Calculated properties

Formula & Symmetry & Method & Remark & Mixing enthalpy with respect to Im-3 MnGa$_{12}$ and Im-3 MnZn$_{12}$ [meV per atom] \\
\hline
MnZn4Ga8 & Immm & MACE-MPA-0 (machine-learned potential) & doubtful: the cell and its end members may not have kept one structure & -11.95 \\